Crystal  Symmetry  Method  Result
rhombohedral Mn2La4P2O5  R-3m, No. 166  PBE  density 5.86 g/cm³; energy above competing phases 49 meV/atom; cohesive energy 6.09 eV/atom
PBr5  P-43m  r²SCAN+D4  magnetic moment 0.00 μB per atom
BaSbCl  Pnma  r²SCAN+D3  volume 31.7 Å³ per atom
monoclinic FeMnCsTe3  C2/m, No. 12  r²SCAN+rVV10  formation energy -0.64 eV per atom